fluorinated α-Al2O3(0001), with 15.3 bridging F per nm², etch step *AlF3 + HF(g) → *AlF3-F + H (on 1 O) (HF splitting its H-F bond), 1.37 nm² surface cell by r²SCAN+rVV10 → barrier ZPE correction (referenced to the adsorbed initial state) -0.04 eV, vibrational zero-point correction to the saddle-point energy relative to the infinitely separated reactants 0.00 eV, zero-point energy term in the adsorption energy of the pre-reaction complex 0.04 eV
H/Si(001)-(2×1) with ε∥ = +3.0%, reaction BH3(g) + H* → BH2* + H2(g) (exchange with a surface group; the two bonds swap partners) at a surface Si atom, 2.51 nm² surface cell by r²SCAN+rVV10 (remark: the saddle covers only a later part of the step) → zero-point vibrational contribution to the activation energy out of the adsorbed precursor state -0.16 eV, ZPE contribution to the saddle-point energy relative to the separated reactants -0.03 eV
amorphous HfO2 with a surface OH concentration of 6.7 per nm², reaction O-H* + AlMe2(OiPr) → O-AlMe(OiPr)* + CH4 (first ligand exchange), 1.19 nm² surface cell by r²SCAN+rVV10 (remark: one patch of a glass that a learned potential made) → zero-point vibrational contribution to the activation energy out of the adsorbed precursor state -0.04 eV, ZPE contribution to the saddle-point energy relative to the separated reactants 0.00 eV, ZPE shift of the initial-state adsorption energy (before reaction) 0.04 eV, zero-point vibrational energy (ZPVE) correction to the reaction energy between separated reactants and separated products 0.05 eV
otherwise H-covered Si(001)-2×1, reaction Ge2H6(g) → Ge2H5* + H* (dissociative adsorption; Ge2H5 goes to the Ge atom and H to the Si atom) at the two atoms of one dimer (bare Si and bare Ge), 2.36 nm² cell by r²SCAN+rVV10 → zero-point vibrational contribution to the activation energy out of the adsorbed precursor state -0.03 eV, ZPE contribution to the saddle-point energy relative to the separated reactants -0.01 eV, ZPE shift of the initial-state adsorption energy (before reaction) 0.02 eV, ZPE(product) − ZPE(separated reactants) 0.05 eV
otherwise bare Ge(001)-(2×1), reaction SiH2Cl* → SiH2* + Cl* (decomposition of an adsorbed fragment; the group's Cl moves to a surface Ge atom that is bonded to its site, and its Si atom bonds to a surface Ge atom that is bonded to its site) at neighbouring atoms of two dimers in one row (Ge-SiH2Cl and Ge-Cl), 2.56 nm² surface cell by r²SCAN+rVV10 → zero-point energy correction to the activation energy -0.02 eV, ΔZPE of reaction -0.02 eV
fluorinated rutile GeO2(110), with 5.6 terminal F and 5.6 bridging F per nm², etch step *GeF2 + HCl(g) → *GeF2-Cl + H (on 1 O) (HCl splitting its H-Cl bond), at a site with one Ge that starts bonded to O at 1.84, O at 1.84, O at 1.86, O at 1.86, F at 1.92 and F at 1.92 Å, 1.07 nm² cell by r²SCAN+rVV10 (remark: sensitive to the slab's thickness) → barrier ZPE correction (referenced to the adsorbed initial state) 0.03 eV, vibrational zero-point correction to the saddle-point energy relative to the infinitely separated reactants 0.06 eV, zero-point energy term in the adsorption energy of the pre-reaction complex 0.03 eV
bare anatase TiO2(101), etch step CHF3(g) → CHF2 (on 1 O and 1 Ti) + F (on 1 Ti) (CHF3 breaking its C-F bond), 1.16 nm² cell by r²SCAN+rVV10 → ZPE correction to Ea (from the adsorbed state) -0.05 eV, change in zero-point energy from the separated reactants to the transition state -0.03 eV, zero-point energy change upon adsorption prior to reaction 0.02 eV, ZPVE correction to ΔE_rxn (product relative to separated reactants) 0.01 eV
Ru(0001) with 4.0×10¹⁴ Cl/cm² on its terrace, etch step *RuCl + *Cl → RuCl2(g) (the Ru is an adatom, and takes Cl from the terrace), 1.01 nm² surface cell by r²SCAN+rVV10 → ZPE correction to the activation energy -0.01 eV